First-principles data

Task: estimate the DFT (PBE) result for the (101) facet of β-tin (14.2 Å film).
Answer: vacuum work function 3.94 eV
In the lab, Sn (I41/amd) shows a work function of 4.38 eV (clean surface in vacuum).

Task: estimate the rVV10 result for a sheet of GeTiO3 (R-3) (1 layer).
Answer: calculated E_g^dir 2.309 eV